| crystal | symmetry | case | functional | remark | result |
|---|---|---|---|---|---|
| kesterite ZnCu2GeTe4 | - | Ni_Zn defect, 1/4 substitution | TPSSh | doubtful: the run may have ended in a false, metastable or unconverged electronic or spin state | computed highest occupied to lowest unoccupied eigenvalue gap 0.000 eV; net spin magnetic moment per cell 0.250 μ_B; largest atomic spin magnetic moment 0.169 μ_B |
| AlIn3As4 | Pm, #6 | neutral V_As defect (site 2 of 8), 32 atoms per supercell | PBEsol | - | computed highest occupied to lowest unoccupied eigenvalue gap 0.000 eV |